First-principles data

ordered Na0.5Li0.5Hf0.5Zr1.5N3 (P3_112, trigonal) by PBEsol => effective donor Bohr radius aD 210.7 Å, static dielectric constant for point-charge screening 173.8